DFT results

Compound & Symmetry & Case & Theory & Remark & γ$_{surf}$ [J/m2] \\
\hline
orthorhombic antiperovskite Ba$_3$GeO & - & (001) surface, film thickness 14.9 Å & HISS & doubtful: it includes the strain energy of another functional's geometry & 0.46 \\
orthorhombic Y$_2$S$_2$Se & Immm, orthorhombic & (010) surface, film thickness 10.7 Å & DFT-LDA & - & 0.59 \\